First-principles data

[HSE] Cd2GeTe4 (I-4), on the lattice of Hg2GeTe4: theoretical electronic band gap = 1.32 eV
[rVV10] Bi4SOSe2Cl4 (Cm), +1.5% uniaxial strain parallel to [001]: theoretical min. direct gap = 1.465 eV